Computed values

rev-vdW-DF2//r2SCAN+rVV10 predicts that the removal of one surface atom as GeI(g) on Si0.5Ge0.5(100)-(2×1), with one H on each dimer atom, after replacing 4.9 H per nm² by I (periodic surface cell, 1.23 nm² in area) (remark: not checked against measurements; an upper bound; one random arrangement of the alloy) has a removal energy (at the easiest site found, with any ligands taken from the surface) of 4.22 eV. scalar-relativistic CCSD(T) gives an isolated neutral Nb–Ru atom pair (lowest electronic state found, unrestricted calculation) (remark: unlike r2SCAN's) a net number of unpaired spins (0.45 Å apart) of 1 and a net number of unpaired spins (0.5 Å apart) of 1. HSE06 ΔSCF on r2SCAN geometries predicts that F on O's site next to N on O's site in HfZrO4 in Pc (polar orthorhombic phase, Hf and Zr in alternate (001) planes, charge 0, on the O site with 2 Zr at 2.04 to 2.16 Å and 1 Hf at 2.13 Å and the O site with 2 Hf at 2.12 to 2.24 Å and 2 Zr at 2.15 to 2.26 Å, atom: F with 2 Zr at 2.12 to 2.33 Å, 1 Hf at 2.26 Å, 1 N at 2.53 Å and 3 O at 2.66 to 2.74 Å, part of the defect) (remark: such values missed their lab check, which had only other elements) has a core-level F 1s binding-energy shift (relative to F on O's site at charge +1) of -0.28 eV. r²SCAN predicts that TaN in P-6m2, no. 187 (structure type WC, uniaxial strain ⊥ (11-20), laterally clamped) has a strain energy (at 18% tensile strain) of 503.2 meV/atom, a strain energy (at 21% tensile strain) of 641.8 meV/atom, a strain energy (at 24% tensile strain) of 785.5 meV/atom, a strain energy (at 27% tensile strain) of 931.4 meV/atom, a strain energy (at 30% tensile strain) of 1077.2 meV/atom and a strain energy (at 33% tensile strain) of 1220.8 meV/atom. r²SCAN gives a Zn atom (bonded to 4 O; 3.88 Å from the defect) at an O vacancy holding one H (charge -1; as H on metal; the missing O was bonded to 1 Ga and 2 Zn; nearest metals Zn at 1.6 Å, Zn at 1.9 Å, Ga at 2.0 Å, Zn at 2.9 Å and Ga at 3.3 Å) in amorphous indium gallium zinc oxide with an atomic ratio of In:Ga:Zn = 1:1:2 (remark: not checked against measurements; a learned potential made the glass; it may ionize in a larger cell; metals trap two of the electrons, and in HSE06 such forms are almost never as stable as charge +1; without the cell's charged background, about 0.2 eV higher per unit of positive charge; with the core hole its sign may differ) an initial-state Zn 1s binding-energy shift (relative to its element's mean in the defect-free film) of -0.07 eV and an initial-state Zn 1s binding-energy shift (relative to the same atom without the defect) of 0.07 eV. r2SCAN-D4//ωB97X-D3(BJ) predicts that the gas-phase dissociative electron attachment e⁻ + Mn(MeCp)(CO)3 → Mn(CO)3 + MeCp⁻ (remark: not checked against measurements; the double hybrid and the other functionals disagree) has a thermochemical threshold energy at 0 K of 3.30 eV. ωB97X-D3(BJ) predicts that the transition state of the gas-phase reaction Hf(CH3O)(MeCp)2(CH3) + cyclo[NHSiH2NHSiH2] → Hf(NHSiH2NHSiH2OCH3)(MeCp)2(CH3) (singlet path, step 2 of 2; second reactant: a molecular model of a silazane ring of two Si; surface modeled: silicon nitride) has a Si-O distance (bond that the reaction forms) of 1.69 Å and a Si-O Mayer bond order (bond that the reaction forms) of 0.91. PBE0-D3(BJ)/SMD//B3LYP-D4 predicts that Si-O bond breaking by HF2⁻(aq) in SiO2 modeled as a Si(OH)3-OSi(OH)3 cluster (1 M etchant, 3 more waters treated explicitly, associative channel) (remark: this method missed its lab check) has a Gibbs energy of the product complex relative to the separated reactants (25 °C) of -10.1 kJ/mol.